DFT results

| compound | symmetry | expt. | theory | formation energy [eV/atom] |
|---|---|---|---|---|
| Mg2ZrRh2 intermetallic | I4/mmm | - | r²SCAN | -0.68 |
| vanadium sulfide V13S24 | P-31m | - | r²SCAN | -1.07 |
| Rb2NaCa4CuI12 | C2/m | - | r²SCAN | -1.61 |
| rock-salt CZr | Fm-3m | formation enthalpy = -1.05 eV/atom (298 K) | LDA | -0.93 |